Computed values

With r²SCAN with a full core hole, we obtain for an O atom (neighbours In at 2.11 Å (which has 5 O), In at 2.13 Å (6 O), In at 2.30 Å (5 O), In at 2.38 Å (6 O); 1.7 Å from the defect) at an O vacancy (charge +2; the missing O was bonded to 3 In; nearest metals In at 2.0 Å, In at 2.3 Å, In at 2.7 Å, In at 3.2 Å and In at 3.3 Å) in amorphous In-Zn-O with In:Zn = 5:1 (1 eV broadening applied, energy calibrant: measured ZnO peak) (remark: such values missed their lab check; a learned potential made the glass) an O K-edge onset energy (σ = 0.25 Mb) of 531.42 eV, a normalized first moment of the O K-edge XAS spectrum over 528–548 eV of 538.02 eV, an energy of the 1st of 4 peaks in the oxygen K-edge X-ray absorption spectrum of 533.0 eV, an O K-edge absorption peak energy (2nd of 4 peaks) of 537.7 eV, an O K-edge XANES peak position (peak 3 of 4) of 540.4 eV and an O K-edge NEXAFS peak position (4th of 4) of 545.6 eV.

Calculations on the protolytic elimination of CH4 from Sn(CH3)4 + CH3OH to form Sn(CH3O)(CH3)3 in the gas phase with transition-state theory with Eckart tunneling on PW6B95-D3(BJ)//ωB97X-D3(BJ) (remark: the same calculation in ωB97M-V missed its lab check on rates) yield a base-10 logarithm of the limiting high-pressure rate constant k∞ in cm³ molecule⁻¹ s⁻¹ at 100 °C of -32.2, a base-10 logarithm of the limiting high-pressure rate constant k∞ in cm³ molecule⁻¹ s⁻¹ at 200 °C of -28.3, a base-10 logarithm of the limiting high-pressure rate constant k∞ in cm³ molecule⁻¹ s⁻¹ at 300 °C of -25.7 and a base-10 logarithm of the limiting high-pressure rate constant k∞ in cm³ molecule⁻¹ s⁻¹ at 400 °C of -23.8.

Calculations on the reaction O-H* + SiH3Cl → O-SiH3* + HCl (first ligand exchange) on SiO2 (amorphous, OH coverage 4.1 nm⁻²) (A_cell = 1.45 nm²) with transition-state theory on rev-vdW-DF2//r²SCAN+rVV10 (remark: r2SCAN+rVV10 missed its lab check on barriers; one patch of a glass that a learned potential made) yield a base-10 log of the elementary-step rate constant, in s⁻¹, from the adsorbed initial state at 300 °C of 2.3 and a base-10 log of the elementary-step rate constant, in s⁻¹, from the adsorbed initial state at 400 °C of 3.6.

Calculations on vanadium (V, which isn't a vacancy) on Si's site next to a vacancy of C in 4H-SiC (P63mc) (4H polytype, charge +1, spin 1, on the hexagonal site of C and the hexagonal site of Si, about C3v symmetry) with DD-PBE0 on HSE06 geometries yield a total spin-up minus spin-down population of the C atoms of 0.09 electrons, a total spin-up minus spin-down population of the Si atoms of 0.24 electrons and a total spin-up minus spin-down population of the V atoms of 1.67 electrons.

With HSE06 on r²SCAN+rVV10 geometries, we obtain for polar orthorhombic (Pca21) ZrO2 with Zn on 3.12% of the cation sites and compensating vacancies on 1.56% of the O sites ((111) film at -2% biaxial strain, one quasi-random Zr31ZnO63 cell, uniform polarization reversal with the polar and spacer layers swapping roles) (remark: not checked against measurements) an energy barrier to polarisation reversal, ΔEb of 32.5 meV per formula unit.

With HSE06 on r²SCAN geometries, we obtain for a Ga atom (bonded to 4 O; 3.24 Å from the defect) at an O vacancy (charge +2; the missing O was bonded to 1 In and 2 Ga; nearest metals Ga at 1.9 Å, Ga at 2.3 Å, In at 2.5 Å, In at 3.0 Å and Ga at 3.2 Å) in non-crystalline In–Ga–Zn oxide with [In]:[Ga]:[Zn] = 2:3:1 (remark: such values missed their lab check; a learned potential made the glass) a nuclear quadrupole coupling constant C_Q of ⁷¹Ga of 24.7 MHz.

With HSE06 ΔSCF on r²SCAN+rVV10 geometries, we obtain for a C atom (in C2H4; bonded to 2 H and C, and to Si of the surface) of reacted C2H4 (inserted into a surface Ge-Si bond) on Si0.5Ge0.5(100)(2×1) surface with one chlorine atom bonded to each end of every dimer (surface coverage 0.82 nm⁻²) (remark: not checked against measurements; one random arrangement of the alloy; other products may be lower) a C 1s binding energy shift relative to C bonded to 2 H and C in gas-phase C2H4 of -1.13 eV.

Calculations on an interstitial Fe atom (Fe_i) in ordered AlSb0.75As0.25 (P-43m) (ordered alloy) with r²SCAN+rVV10 with HSE06 band edges (remark: a lower state may be missing; spin-orbit coupling matters here, and is left out; less sure for a partly filled d or f shell) yield an E(0/1+) - E_VBM of 1.15 eV and an E_CBM - E(0/1+) of 0.28 eV.

Calculations on V at the Cu(111)/TaN(0001) coincidence interface with Ta-terminated WC-type TaN (0.66 nm² of interface per solute atom, surface cell ratio 4:3, relative rotation 30°, residual TaN strain -0.6% / -0.6%) with RPBE (remark: the same calculation in r2SCAN missed its lab check; an idealized interface, with no sites tried inside the TaN; the conductor would break within itself first) yield a Δ(2γ_int) per solute atom in the Rice-Wang model, solute on the TaN fracture surface (negative = embrittling) of 0.08 eV.

With HSE, we obtain for vanadium (V, which isn't a vacancy) on Al's site in alpha-AlF3 (R-3c) (remark: less sure for a partly filled d or f shell; the carriers may be the host's own; a charge may not be stable; the host's gap may be too narrow; this method missed its lab check) an E(1+/2+) - E_VBM of 1.09 eV and an E_CBM - E(1+/2+) of 9.45 eV.

With PBE0-D3(BJ)//ωB97X-D3(BJ), we obtain for the product complex of the gas-phase abstraction Ga(C2H5)3 + O → Ga(C2H4)(C2H5)2 + OH (triplet) (remark: not checked against measurements) an enthalpy relative to the separated reactants at 298 K of -228.4 kJ/mol.

Calculations on carbon atoms inserted at random interstitial positions in CoAl (Pm-3m) (defect-to-lattice-site ratio 2.8:100, initial spin moments aligned parallel, no thermal displacements, directional average) with LDA + Kubo-Greenwood on PBEsol geometries (remark: not checked against measurements) yield a ρ0↑ (↑ = spin parallel to the starting moments) of 200 μΩ-cm and a single-spin-channel residual resistivity ρ0 (spin antiparallel to the initial magnetisation) of 200 μΩ-cm.

Calculations on the reaction Si-O + CH3OH → Si-OCH3 + H-O of one molecule with one Si-O bond in PSG with a 1:8 P:Si atomic ratio (modeled as Si32P4O74) (site-averaged over 3 representative bonds) with r²SCAN+rVV10 (remark: barely checked against measurements; the glass is a bond-switching model; probably about 0.2 eV too low, to judge by coupled cluster on molecules) yield a transition-state energy relative to the gas-phase molecule and pristine glass of 1.65 eV and a barrier to reaction from the molecule's energetically most favourable state beside the bond of 2.17 eV.

Calculations on a Rh substitutional on B (RhB) in zinc-blende BP (F-43m) with r²SCAN (remark: the spin is unsure) yield a N_unpaired (q = +2) of 0.0, a N_unpaired (q = +1) of 1, a N_unpaired (q = 0) of 0.0, a N_unpaired (q = -1) of 1, a Rh local moment for q = +1 (PAW sphere) of 0.29 Bohr magnetons and a Rh local moment for q = -1 (PAW sphere) of 0.26 Bohr magnetons.

With RPBE, we obtain for a Fe adatom on Pd(100) (remark: the same calculation in r2SCAN+rVV10 missed its lab check on metal adatoms; the slab's magnetism may be an artefact) an adsorption energy relative to the free atom (negative = bound) of -4.069 eV.

Calculations on the N-Ti pair (NO–TiHf) in monoclinic HfO2 (charge +2, spin 1/2, on the O site with 3 Hf at a mean 2.08 Å, about C1 symmetry, nucleus: Hf with 7 O at 2.02 to 2.25 Å, 3.04 Å from the atom with the most spin) with DD-PBE0 on HSE06 geometries (remark: hardly checked against measurements for such a metal; the isotropic part lacks core polarization) yield a ¹⁷⁷Hf isotropic hyperfine parameter a_iso of 29.9 MHz and a ¹⁷⁷Hf anisotropic hyperfine parameter b (A∥ = a + 2b) of 2.86 MHz.